LDA gives ordered ZnTe0.75S0.25 [P-43m, cubic] a calculated widest gap in the density of states around EF of 1.060 eV and a calculated HOMO-LUMO gap of 1.060 eV. r2SCAN predicts that a Ni-for-Li substitution (site 1 of 2) in ordered LiTa0.5Nb0.5O3 [R3, rhombohedral] (1/8 substitution) has a calculated widest gap in the density of states around EF of 2.317 eV and a calculated HOMO-LUMO gap of 0.000 eV. HSE06@PBE gives InGa2AlO6 [R3] a calculated widest gap in the density of states around EF of 4.343 eV and a calculated HOMO-LUMO gap of 4.343 eV. PBEsol predicts that a N-for-O substitution (site 1 of 4) in ordered Hf0.5Ti0.5O2 [P21/m, monoclinic] (1/16 substitution) has a calculated widest gap in the density of states around EF of 2.553 eV and a calculated HOMO-LUMO gap of 0.437 eV. As measured, Hf0.5Ti0.5O2 (orthorhombic, Pbcn) has an optical gap of 3.42 eV (film, annealed, indirect allowed transition, XPS Hf:Ti 0.38:0.62, optical absorption). HSE06 gives Sc5InN6 [P2/m, monoclinic] a calculated widest gap in the density of states around EF of 1.571 eV and a calculated HOMO-LUMO gap of 1.571 eV. r2SCAN predicts that a B-for-Ge substitution in ordered ThSi0.5Ge0.5O4 [I-4m2, tetragonal] (1/4 substitution) has a calculated widest gap in the density of states around EF of 4.555 eV and a calculated HOMO-LUMO gap of 0.320 eV. HSE06@PBE gives ordered Hf0.75Zr0.25O2 [Amm2, orthorhombic] a calculated widest gap in the density of states around EF of 6.377 eV and a calculated HOMO-LUMO gap of 6.377 eV. PBE predicts that a 2D sheet of ordered W0.5Mo0.5S2 (+1% in-plane biaxial strain) has a calculated widest gap in the density of states around EF of 1.676 eV and a calculated HOMO-LUMO gap of 1.676 eV. PBE predicts that a B-for-Si substitution (site 1 of 2) in BiSi2NbO8 [I-4m2, tetragonal] (1/6 substitution) has a calculated widest gap in the density of states around EF of 1.272 eV and a calculated HOMO-LUMO gap of 0.000 eV. r2SCAN predicts that a neutral vacant Se site in ordered ZnS0.5Se0.5 [P3m1, trigonal] (36-atom supercell at -3% (0001) epitaxial strain) has a calculated widest gap in the density of states around EF of 2.110 eV and a calculated HOMO-LUMO gap of 2.110 eV. LDA gives titanium nitride fluoride (TiNF) [I41md, tetragonal] a calculated widest gap in the density of states around EF of 1.551 eV and a calculated HOMO-LUMO gap of 1.551 eV. RPBE predicts that S substituting for I (4-fold site) in CsPbI3 [I4/mcm] (8.33% S) has a calculated widest gap in the density of states around EF of 1.323 eV and a calculated HOMO-LUMO gap of 0.000 eV. PBEsol gives a neutral vacant O site (site 1 of 7) in La2Ti2SiO9 [C2/m, monoclinic] (28 atoms/cell) a calculated widest gap in the density of states around EF of 1.493 eV and a calculated HOMO-LUMO gap of 1.137 eV. PBEsol+D3(BJ) gives a neutral vacant In site (next to 4 As) in ordered Al0.6In0.4As0.6Sb0.4 [Cm, monoclinic] (30 atoms/cell) a calculated widest gap in the density of states around EF of 0.679 eV and a calculated HOMO-LUMO gap of 0.000 eV. r²SCAN+D4 gives Mg substituting for Zn in ZnSiO3 [Ibam] (1 in 8) a calculated widest gap in the density of states around EF of 4.154 eV and a calculated HOMO-LUMO gap of 4.154 eV. PBE0 gives the neutral N self-interstitial in germanium nitride (Ge3N4) [I-43d, cubic] (28 atoms/cell) (remark: doubtful) a calculated widest gap in the density of states around EF of 2.405 eV.